Calculated properties

- magnesium molybdenum oxide Mg$_2$MoO$_5$ in Cmcm, no. 63, at 10 GPa: DD-r2SCANH calculated E$_g$ (direct) 4.122 eV
- Co$_3$Sn$_2$ intermetallic in P4/mmm, no. 123, cell parameters taken from Co$_3$Ga$_2$: PBEsol (remark: doubtful) net magnetic moment μ 0.22 μ_B/atom